compound  system  functional  mean distance to the nearest neighbour [Å]  distance between the film's outermost nuclei [Å]  shortest distance between two atoms [Å]
FeB-type LaSi (001)  slab thickness = 11.9 Å  LDA  2.737  10.16  2.445